DFT results

[DFT-LDA] WReS4 (Cm): mean density of states in a window of roughly ±0.2 eV centred on EF = 0.466 states/eV per atom
[WC] CuAu-type NbIr: mean density of states in a window of roughly ±0.2 eV centred on EF = 0.805 states/eV per atom, mean carrier speed at the Fermi energy = 6.239 10⁵ m/s
[HSE12] Ti6CN2O3 (100) (C2/m, #12), 19.1 Å slab: mean density of states in a window of roughly ±0.2 eV centred on EF = 0.330 states/eV per atom
[DFT-LDA] V3Au2 (110) (I4/mmm, #139), 6.5 Å slab: mean density of states in a window of roughly ±0.2 eV centred on EF = 0.751 states/eV per atom
[DFT-LDA] LaYAgAl (110) (P4mm, #99), 5.0 Å slab: mean density of states in a window of roughly ±0.2 eV centred on EF = 1.293 states/eV per atom
[GGA-PBEsol] Sr3MgIn (001) (Cmcm, #63), 5.8 Å slab: mean density of states in a window of roughly ±0.2 eV centred on EF = 0.925 states/eV per atom
[r²SCAN+D3(BJ)-ATM+SOC] Sc6IrAs2 (10-10) (P-62m, #189), 19.0 Å slab: mean density of states in a window of roughly ±0.2 eV centred on EF = 1.025 states/eV per atom
[GGA-PBEsol] Sc2Cu2Zn (P4/mbm): mean density of states in a window of roughly ±0.2 eV centred on EF = 0.925 states/eV per atom
[GGA-PBEsol] Ag2CuSnTe4 (100) (I-42m, #121), 9.2 Å slab: mean density of states in a window of roughly ±0.2 eV centred on EF = 0.483 states/eV per atom
[GGA-PBEsol] La2AuAl6Ge4 (10-11) (R-3m, #166), 11.0 Å slab (remark: doubtful): mean density of states in a window of roughly ±0.2 eV centred on EF = 0.369 states/eV per atom
[HSE] HfTaNb2C4 (11-20) (R3m, #160), 4.8 Å slab: mean density of states in a window of roughly ±0.2 eV centred on EF = 0.309 states/eV per atom
[HSE] Pd5Zn2Al (I4/mmm, #139): mean density of states in a window of roughly ±0.2 eV centred on EF = 0.217 states/eV per atom
[DFT-LDA] VRuNiGa (100) (I-4m2, #119), 7.6 Å slab: mean density of states in a window of roughly ±0.2 eV centred on EF = 0.867 states/eV per atom
[HSE] Ba4Rh2AuZn (P-6m2, #187): mean density of states in a window of roughly ±0.2 eV centred on EF = 0.628 states/eV per atom
[HSE] ScTiNi (001) (Pnma, #62), 3.7 Å slab: mean density of states in a window of roughly ±0.2 eV centred on EF = 0.688 states/eV per atom
[vdW-DF3-opt2] TaMo3 (100) (C2/m, #12), 7.9 Å slab: mean density of states in a window of roughly ±0.2 eV centred on EF = 0.953 states/eV per atom